Cu9O8 [P2/m]
functional: r2SCAN
remark: the magnetic order is undecided
largest atomic magnetic moment: 0.59 Bohr magnetons
magnetization: 0.00 T
Fermi-level spin polarization magnitude: 0.0 %
energy change from FM to the most stable non-FM ordering: -11.8 meV per magnetic atom

Sr13Ni8O16(PO4)8 [C2/m]
functional: r²SCAN+U
remark: the magnetic order is undecided
largest atomic magnetic moment: 1.30 Bohr magnetons
magnetization: 0.02 T
Fermi-level spin polarization magnitude: 93 %

TiCoP [P-62m]
functional: r2SCAN
largest atomic magnetic moment: 0.58 Bohr magnetons
magnetization: 0.18 T
Fermi-level spin polarization magnitude: 11 %
energy change from FM to the most stable non-FM ordering: 6 meV per magnetic atom

CuMn2O4 (copper manganite) [I41/amd]
functional: r²SCAN+U
largest atomic magnetic moment: 3.33 Bohr magnetons
magnetization: 1.10 T
Fermi-level spin polarization magnitude: 100 %
energy change from FM to the most stable non-FM ordering: 63.5 meV per magnetic atom

KO (potassium peroxide) [I4/mmm]
functional: r²SCAN+U
largest atomic magnetic moment: 0.93 Bohr magnetons
magnetization: 0.28 T
energy change from FM to the most stable non-FM ordering: 2.3 meV per magnetic atom

CoFeCrO4 [Imma]
functional: r²SCAN+U
largest atomic magnetic moment: 3.99 Bohr magnetons
magnetization: 0.31 T
energy change from FM to the most stable non-FM ordering: -75 meV per magnetic atom
measured: CoFeCrO4 (spinel, Fd-3m): saturation moment per atom = 0.143 μB

FeCoAs2 [Pmc21]
functional: r2SCAN
largest atomic magnetic moment: 2.05 Bohr magnetons
magnetization: 0.00 T
Fermi-level spin polarization magnitude: 0.0 %
energy change from FM to the most stable non-FM ordering: -52 meV per magnetic atom

Pb2TiTcO6 [Amm2]
functional: r²SCAN+U
largest atomic magnetic moment: 1.50 Bohr magnetons
magnetization: 0.00 T
energy change from FM to the most stable non-FM ordering: -319 meV per magnetic atom

RbKFe2F6 [I422]
functional: r²SCAN+U
largest atomic magnetic moment: 3.43 Bohr magnetons
magnetization: 0.00 T
energy change from FM to the most stable non-FM ordering: -35 meV per magnetic atom

Ruddlesden-Popper Sr3Fe2O6
functional: r²SCAN+U
largest atomic magnetic moment: 3.73 Bohr magnetons
magnetization: 0.00 T
energy change from FM to the most stable non-FM ordering: -203 meV per magnetic atom

La2GdAs2 [R-3m]
functional: r2SCAN
largest atomic magnetic moment: 7.07 Bohr magnetons
magnetization: 0.03 T
Fermi-level spin polarization magnitude: 52 %
energy change from FM to the most stable non-FM ordering: -49 meV per magnetic atom

LiCaNiF6 [C2/c]
functional: r2SCAN
remark: the magnetic order is undecided
largest atomic magnetic moment: 0.84 Bohr magnetons